According to DFT (PBEsol), an atomically thin sheet of GaSe (in-plane εxx = εyy = +1.5%) has a frequency of the lowest Γ-point optical mode (negative values denote imaginary frequencies) of 52.49 1/cm. According to DFT (PBEsol), PdBi (P6_3/mmc, no. 194) has a frequency of the lowest Γ-point optical mode (negative values denote imaginary frequencies) of 92.36 1/cm. According to DFT (LDA), α-SnSe (+3.6% [001]/[100] shear strain) has a frequency of the lowest Γ-point optical mode (negative values denote imaginary frequencies) of 29.23 1/cm. At the DFT (PBEsol) level, MoOs2Al (Fm-3m) shows a frequency of the lowest Γ-point optical mode (negative values denote imaginary frequencies) of 177.5 1/cm. According to DFT (PBEsol), CoSbS (P2_13, no. 198) has a frequency of the lowest Γ-point optical mode (negative values denote imaginary frequencies) of 113.0 1/cm. According to optB88-vdW, Hg2SeTe (R3m, no. 160) has a frequency of the lowest Γ-point optical mode (negative values denote imaginary frequencies) of 13.49 1/cm. According to DFT (PBEsol), RuIrGeSi (P4mm, no. 99) (biaxially strained by +0.5% in the (001) plane) has a frequency of the lowest Γ-point optical mode (negative values denote imaginary frequencies) of 53.11 1/cm. At the PET-OMat-S (machine-learned potential) level, Ga (Cmce, no. 64) (under uniaxial strain of +2% in the [010] direction) shows a frequency of the lowest Γ-point optical mode (negative values denote imaginary frequencies) of 62.67 1/cm.